In experiments on Pd (fcc, Fm-3m), the mean surface energy is 2.1 J/m². When the (111) surface of Pd (Fm-3m) (17.9 Å film) is calculated with DFT-LDA (remark: doubtful: it includes the strain energy of another functional's geometry), the surface energy is 1.97 J/m². When Ga on the Ge site (Ga_Ge) in Ge1 O6 Si2 (C2, No. 5) (substituted fraction x = 1/4) is calculated with r2SCAN meta-GGA, the net spin moment of the cell is 1 μB and the largest spin moment on one atom is 0.134 μB. We ran GGA-PBEsol on InSn (C2/m) and found that its shortest distance between two atoms is 3.286 Å. When Cd2 Mg1 Se1 Te2 (P3m1, No. 156) is calculated with GGA-PBEsol, the density is 5.138 g/cm³, the mean distance to the nearest neighbour is 2.707 Å, the lattice constant a is 4.467 Å, the lattice constant c is 21.81 Å and the mean distance from Mg to its 4 nearest neighbours is 2.700 Å. We ran RPBE on LiSbSn2O6 (R3) and found that its calculated widest gap near the Fermi level is 1.488 eV and its calculated gap between filled and empty levels is 1.488 eV. We ran MACE-MPA-0 (machine-learned potential) on the (010) face of B2 Fe1 Mn1 (Pmc2₁, No. 26) (8.1 Å thin film) and found that its surface energy is 2.75 J/m². We ran GGA-PBEsol on the (101̄0) face of In1 Y2 (P6₃/mmc, No. 194) (13.8 Å thin film) and found that its work function is 3.56 eV. We ran GLLB-SC on a 2D slab of Bi1 S2 Sb3 Se2 Te2 and found that its calculated band gap is 1.23 eV.